Calculated properties

## intermetallic ScFe2Al4 (I4/mmm), substitutional Ge on the Al site (GeAl), substituted fraction x = 1/16
DFT (r2SCAN) results
D(E) averaged from about 0.4 eV below to about 0.4 eV above E_F: 0.497 states/eV per atom
spin polarization near the Fermi level: -15.11 %
total spin moment per cell: 16.48 μ_B
maximum site-projected spin moment: 2.332 μ_B

## rutile VO2 (P42/mnm), Ga substituting for V, 1 in 8
HSEsol results
D(E) averaged from about 0.4 eV below to about 0.4 eV above E_F: 0.042 states/eV per atom
spin polarization near the Fermi level: 99.96 %
total spin moment per cell: 6 μ_B
maximum site-projected spin moment: 1.005 μ_B

## AlGa7N5As3 (Cm), neutral antisite Ga on the As sublattice (GaAs) (site 1 of 3), simulation box of 32 atoms
DFT (LDA) results
D(E) averaged from about 0.4 eV below to about 0.4 eV above E_F: 0.100 states/eV per atom

## Nb, Pt on a lattice site (PtNb), substituted fraction x = 1/32
BEEF-vdW results
D(E) averaged from about 0.4 eV below to about 0.4 eV above E_F: 1.337 states/eV per atom

## BaSrNiO4 (Cmcm)
DFT (r2SCAN) results
D(E) averaged from about 0.4 eV below to about 0.4 eV above E_F: 0.694 states/eV per atom
maximum site-projected spin moment: 0.537 μ_B

## intermetallic VCrIr6 (P-6m2), neutral antisite vanadium on the Ir sublattice (site 1 of 2), simulation box of 24 atoms
HISS results
D(E) averaged from about 0.4 eV below to about 0.4 eV above E_F: 0.401 states/eV per atom

## Sc5SiSe5 (C2/m)
DFT-PBEsol results
D(E) averaged from about 0.4 eV below to about 0.4 eV above E_F: 0.232 states/eV per atom

## nickel bismuth telluride NiBiTe (Pmn21), substitutional Cu on the Ni site (CuNi), substituted fraction x = 1/8
r²SCAN+rVV10 results
D(E) averaged from about 0.4 eV below to about 0.4 eV above E_F: 0.476 states/eV per atom